Q: What does r2SCAN+U give for FeVSi₂O₆ (C2/c, monoclinic)?
A: The density is 4.02 g/cm³ and the energy relative to competing phases is 36 meV atom⁻¹.

Q: What does HSE06 hybrid DFT give for Mn₁₁ScGe₁₁O₃₃(BO₃) (P1, triclinic)?
A: The density is 4.78 g/cm³ and the energy relative to competing phases is 21 meV atom⁻¹.

Task: estimate the DFT (PBEsol) result for CaGeN2 (I-42d).
Answer: density 4.49 g/cm³ and energy relative to competing phases -134 meV atom⁻¹

Q: What does r2SCAN meta-GGA give for LaIr₂Ga₃ (P6/mmm, hexagonal)?
A: The density is 11.21 g/cm³, the energy relative to competing phases is 149 meV atom⁻¹, the atomization energy per atom is 5.07 eV per atom and the DOS at the Fermi level is 0.62 per eV per atom.

Q: What does r2SCAN+D4 give for Ra2P (R-3m)?
A: The density is 4.89 g/cm³, the energy relative to competing phases is 9 meV atom⁻¹ and the DOS at the Fermi level is 0.46 per eV per atom.

Task: estimate the r2SCAN+rVV10 result for Nb4C3Bi2 (P-3m1).
Answer: density 9.35 g/cm³, energy relative to competing phases 67 meV atom⁻¹, atomization energy per atom 6.62 eV per atom and DOS at the Fermi level 0.38 per eV per atom

Task: estimate the r2SCAN meta-GGA result for ScTi₃Sn₇SbO₁₆ (P2/m, monoclinic).
Answer: density 5.31 g/cm³, energy relative to competing phases 46 meV atom⁻¹ and atomization energy per atom 5.40 eV per atom

Q: What does r2SCAN meta-GGA give for TaPt₃ (Pm3̄m, cubic)?
A: The density is 20.34 g/cm³, the energy relative to competing phases is 200 meV atom⁻¹, the atomization energy per atom is 6.78 eV per atom and the DOS at the Fermi level is 1.31 per eV per atom.

Q: What does r2SCAN meta-GGA give for Lu₃Ag₂Zn₂ (I4/mmm, tetragonal)?
A: The density is 10.12 g/cm³, the energy relative to competing phases is 12 meV atom⁻¹, the atomization energy per atom is 3.44 eV per atom and the DOS at the Fermi level is 0.59 per eV per atom.

Task: estimate the r2SCAN meta-GGA result for NiAu₇In (P312, trigonal).
Answer: density 16.75 g/cm³, energy relative to competing phases 41 meV atom⁻¹, atomization energy per atom 3.47 eV per atom and DOS at the Fermi level 0.32 per eV per atom

Q: What does r2SCAN+rVV10 give for ScAsS (P4/nmm)?
A: The density is 4.67 g/cm³, the energy relative to competing phases is 31 meV atom⁻¹, the atomization energy per atom is 5.01 eV per atom and the DOS at the Fermi level is 0.08 per eV per atom.

Task: estimate the r2SCAN meta-GGA result for K₂CdO₂ (Pbcn, orthorhombic).
Answer: density 3.88 g/cm³, energy relative to competing phases -22 meV atom⁻¹ and atomization energy per atom 2.99 eV per atom

Task: estimate the r2SCAN meta-GGA result for Ru₁₆B₁₆H (P6̄m2, hexagonal) (non-spin-polarized).
Answer: density 9.16 g/cm³, atomization energy per atom 6.27 eV per atom and DOS at the Fermi level 0.726 per eV per atom

Task: estimate the r2SCAN+rVV10 result for K₂(NO₂)Br (Pbca, orthorhombic).
Answer: density 2.42 g/cm³, energy relative to competing phases 33 meV atom⁻¹ and atomization energy per atom 3.63 eV per atom

Q: What does r2SCAN+rVV10 give for GeS2 (P21/m)?
A: The density is 3.42 g/cm³, the energy relative to competing phases is 54 meV atom⁻¹ and the atomization energy per atom is 3.75 eV per atom.
In experiments on GeS2 (phase not stated), the density is 2.94 g/cm³ (287 K) and the cohesive energy is 3.63 eV per atom (heats of formation).

Task: estimate the r2SCAN+rVV10 result for rocksalt tin(II) telluride.
Answer: density 6.45 g/cm³, energy relative to competing phases -39 meV atom⁻¹, atomization energy per atom 3.27 eV per atom and DOS at the Fermi level 0.00 per eV per atom
Measurements on SnTe (Fm-3m) find a density of 6.45 g/cm³ (298 K) and a cohesive energy of 568 kJ/mol (heats of formation).